MPB, on r²SCAN with the gap of HSE06 gives AgSbS2 (space group Pnma, no. 62) a short-wavelength limit of anomalous group-velocity dispersion in a waveguide of 747 nm.
MPB, on r²SCAN with the gap of HSE06 predicts that Ta2Ba2O7 (space group Cmcm, no. 63) has a short-wavelength limit of anomalous group-velocity dispersion in a waveguide of 609 nm.
MPB, on r²SCAN with the gap of HSE06 predicts that layered perovskite Ta2SrK2O7 has a short-wavelength limit of anomalous group-velocity dispersion in a waveguide of 634 nm.
MPB, on r²SCAN with the gap of HSE06 predicts that SnHgTl2Te4 (space group I-42m, no. 121) (remark: the shortest wavelength that was tried) has a short-wavelength limit of anomalous group-velocity dispersion in a waveguide of 1959 nm.